Computed values

Task: estimate the rev-vdW-DF2 result for the dissociation of adsorbed CH3OH into adsorbed CH2OH and H on Cl-precovered Mo(110) (5.3 Cl atoms per nm²) (1.12 nm² cell) (remark: this method missed its lab check on clean surfaces' barriers; the layer rearranges into a higher form than its reference, and a lower one may exist; the barrier may be too high, as the path starts above the reactants' lowest state).
Answer: reverse reaction barrier with respect to separately adsorbed products 0.95 eV

Task: estimate the transition-state theory on rev-vdW-DF2 on r²SCAN+rVV10 geometries result for one Cl2 molecule in TiSi2O6 in non-crystalline form (remark: not checked against measurements; a learned potential made the glass; for the intact gas, which may also react with the glass; uncertain by an order of magnitude or more; a real film may be far more permeable; in some cells counted from a lower form of the glass, or a lower path may be missing).
Answer: median log10 gas permeability over 5 cells (mol·m⁻¹·s⁻¹·Pa⁻¹, dilute limit, 200 °C) -37.2, median log10 gas permeability over 5 cells (mol·m⁻¹·s⁻¹·Pa⁻¹, dilute limit, 400 °C) -31.0 and median log10 gas permeability over 5 cells (mol·m⁻¹·s⁻¹·Pa⁻¹, dilute limit, 900 °C) -24.5

Task: estimate the hybrid DFT (HSE06) result for a platinum substitutional on aluminum (Pt_Al) in α-alumina in R-3c, #167 (charge +2, spin 1/2, about C1 symmetry, nucleus: Pt with 6 O at 1.90 to 1.98 Å, part of the defect and with the most spin) (remark: transition-metal guests' couplings missed their lab check; much of the isotropic part may be the PAW potential's error; the orbital term is left out, and may be large).
Answer: smallest-magnitude principal value of the ¹⁹⁵Pt hyperfine tensor -315 MHz, ¹⁹⁵Pt hyperfine A-tensor eigenvalue of intermediate magnitude -436 MHz, ¹⁹⁵Pt principal hyperfine coupling constant (largest in magnitude) -887 MHz and ¹⁹⁵Pt isotropic hyperfine constant from core spin polarization -794 MHz

Task: estimate the DFT (r2SCAN) result for an In atom (bonded to 7 O; to 6 O without the defect; 3.56 Å from the defect) at an O vacancy with one H 3.2 Å away (charge -1; as H on metal; the missing O was bonded to 3 In and 1 Ga; the metals nearest to the vacant site are Ga at 1.7 Å, In at 1.8 Å, In at 2.5 Å, Ga at 3.6 Å and Ga at 3.7 Å) in amorphous In-Ga-O with In:Ga = 1:1 (remark: not checked against measurements; a learned potential made the glass; metals trap two of the electrons, and in HSE06 such forms are almost never as stable as charge +1; without the cell's charged background, about 0.2 eV higher per unit of positive charge; with the core hole its sign may differ).
Answer: initial-state chemical shift of the In 1s binding energy from its mean in the defect-free film 0.46 eV and ΔEB(In 1s, initial state) with respect to the same site in the defect-free cell 0.02 eV

Task: estimate the optB88-vdW//rev-vdW-DF2 result for CH2NH2* → CH2NH* + H*, Al/Cu-terminated η2-CuAl(001), axes b < c < a (remark: the same calculation in rev-vdW-DF2 missed its lab check).
Answer: ETS − EIS, with the adsorbed reactant as initial state 1.11 eV

Task: estimate the HISS result for a Si DB backed by three O atoms near the Si(001)/SiO2 interface (3.1 Å into the amorphous SiO2 from interface 1, total charge 0, reaction: Si• + HF → Si-F + H) (remark: one path at one site in one model; not checked against measurements).
Answer: energy of the initial state with respect to the neutral dangling bond plus free HF -0.32 eV, energy at the top of the minimum-energy path relative to the unreacted neutral dangling bond and isolated HF 0.71 eV and ΔE of reaction, isolated reactants to isolated products -1.22 eV

Task: estimate the RPBE//rev-vdW-DF2 result for the dissociation of adsorbed O3 into adsorbed O2 and O on Ru(10-15) with 1.8 preadsorbed Cp ligands per nm² (1.69 nm² cell) (remark: the layer rearranges into a higher form than its reference, and a lower one may exist; no saddle, as the path falls straight to the products; a reactant or product has no intact minimum).
Answer: E_max of the proposed path vs. gas-phase reactant -3.35 eV

Q: What does G₀W₀@r²SCAN + r²SCAN relaxation energies give for a selenium substitutional on oxygen (Se_O) in tetragonal perovskite barium titanate (on the 1b site with 2 Ti neighbours at a mean 2.05 Å) (remark: the perfect host is probably unstable at 0 K; the host's gap is unsure; not converged with the cell's size; not checked against measurements)?
A: The E(4+/2+) - E_VBM is 0.99 eV.

Q: What does RPBE ΔSCF on r²SCAN+rVV10 geometries give for a surface Ta atom (bonded to 10 Ta, and to Si and I of the adsorbate; 0.1 Å above the adsorbate-free surface's top heavy atom) beside reacted SiH2I2 (split into SiH (on Ta), H (on Ta) and 2 × I (on Ta)) on clean (110) surface of tantalum (coverage 0.81 per nm²) (remark: its lab check passed, but had no case like this; other products may be lower)?
A: The Ta 4f7/2 core-level binding energy (CLBE, Fermi-level reference, aligned to one measured peak) is 22.15 eV and the EB(Ta 4f7/2) − EB(substrate Ta 4f7/2) is 0.59 eV.

Task: estimate the DFT (r2SCAN) result for the hydrogen–hydrogen complex (H_i–H_i) in cubic yttrium oxide (charge 0, C1 symmetry, local vibrational mode: the 2nd highest of 6) (remark: the structure may be metastable in r2SCAN).
Answer: kinetic energy distribution (KED) fraction of the mode for the defect H nearest Y 0.98 and tilt of the mode eigenvector away from a ⟨111⟩ direction at the defect H closest to Y 14 degrees

Q: What does hybrid DFT (HSE06) give for C on Si's site near the interface of SiO2 on the polar faces of 4H-SiC (model 3) (0.8 Å into the 4H-SiC from interface 1, the Si face, (0001), of 4H-SiC against SiO2, at a site bonded to 3 C + 1 O) (remark: one site in one model; one charge is only metastable; this method missed its lab check; includes rebonding)?
A: The vertical +1 → 0 trap level referenced to the VBM of 4H-SiC is 1.47 eV, the lattice relaxation energy following the vertical +1 → 0 transition is 1.56 eV and the mass-weighted displacement ΔQ between charge states +1 and 0 is 5.4 amu^½ Å.

Task: estimate the PBE0-D3(BJ) on r²SCAN+rVV10 geometries result for the reaction Zr-O + CH3OH → Zr-OCH3 + H-O of one molecule with one Zr-O bond in ZrO2 in non-crystalline form (mean over 3 typical bonds) (remark: the same calculation in r2SCAN+rVV10 missed its lab check on reaction energies; a learned potential made the glass; the search is unsure in glasses with a metal; many such bonds gave no path; at some sites the attacked bond doesn't fully break).
Answer: reaction energy ΔE referenced to the isolated molecule and the bare glass, negative if favorable 2.11 eV

Task: estimate the HSE06 on r²SCAN geometries result for Ru interstitial in a-WO3 (charge +3, mean over cells) (remark: not checked against measurements; a learned potential made the glass; a lower path may be missing; the glass settles at the lowest site, which raises the barrier).
Answer: diffusion barrier for 10 Å of travel starting at the global-minimum site 2.52 eV

Task: estimate the PBE0-D3(BJ)//ωB97X-D3(BJ) result for the gas-phase dissociative ionization e⁻ + Sc(NH2)(OEt)2 → Sc(NH2)(OEt) + OEt⁺ (rearranged) + 2 e⁻ (remark: not checked against measurements).
Answer: Eth (thermochemical, 0 K) 11.18 eV

Task: estimate the DFT (r2SCAN) result for Ar bound to the Co vacancy in cobalt aluminide in Pm-3m, #221 (Ar next to 8 Al and 6 Co) (remark: run without spin, though r2SCAN would give the crystal moments).
Answer: ħω_min of the three Ar normal modes (frozen host) 26 meV, Ar LVM energy (middle of 3 modes, fixed host) 26 meV and vibrational quantum hν of Ar in a rigid host (stiffest of three modes) 26 meV

Task: estimate the G₀W₀@r²SCAN + r²SCAN relaxation energies result for Ge on La's site in rhombohedral LaAlO3 in R-3c (remark: r2SCAN misplaces the host's 4f levels; the host's gap may be too narrow; not converged with the cell's size; not checked against measurements).
Answer: E(+/−) - E_VBM 2.04 eV